First-principles data

With rev-vdW-DF2, we obtain for an ordered monolayer of the sulfonic acid C12H26O3S (R-SO3H → RSO3* + ½ H2, R = dodecyl) on clean Ta(110) (packing density 5.21 molecules/nm², 2 per supercell) (remark: this kind of calculation missed its lab check) a monolayer thickness (from the uncoated surface's top atom to the molecules', not counting H) of 17.0 Å.